| compound | case | theory | remark | C 1s XPS chemical shift relative to C bonded to 3 H and N in gaseous dimethylamine (HNMe2) [eV] |
|---|---|---|---|---|
| bare monoclinic HfO2(-111) | C atom (bonded to 3 H and N; one of 2 alike) of intact adsorbed HNMe2, coverage 0.76 per nm² | PBEsol ΔSCF on r2SCAN+rVV10 geometries | not checked against measurements | -0.15 |